Simulation summary

Q: What does r2SCAN+rVV10 give for the reaction Ru(tmm)(CO)3 → Ru(tmm)(CO)2* + CO (Ru(tmm)(CO)3 = tricarbonyl(trimethylenemethane)ruthenium) at a full inhibitor layer of 3-hexyne (bound by hexyne + H* → C6H11*; 2.7 per nm²) on amorphous MoO3 with 4.1 OH per nm² (a model of molybdenum's native oxide) (1.46 nm² cell) (remark: not checked against measurements; an unconfirmed saddle; one patch of a glass that a learned potential made)?
A: The shift of the transition-state energy by the inhibitor (inhibited less uninhibited surface, each at its best site) is 0.62 eV.